Calculated properties

We ran HSE06 on the Zn-Ni pair (Zn<sub>Si</sub>–Ni<sub>i</sub>) in Si (charge 0, spin 1, about C3v symmetry, nucleus: Ni with 1 Zn at 2.30 Å and 6 Si at 2.48 to 2.59 Å, part of the defect and with the most spin) (remark: transition-metal guests' couplings missed their lab check; the ground state is unsure; the orbital term is left out, and may be large) and found that its ⁶¹Ni anisotropic hyperfine interaction constant b (A<sub>∥</sub> = a + 2b) is -9.86 MHz.